Calculated properties

With HSE, we obtain for Ga substituting for Ge (Ga_Ge) in Ti3Ge (I4/mmm, No. 139) (site fraction 1/9) an electronic density of states near the Fermi level (within about 0.4 eV) of 0.646 states/eV per atom.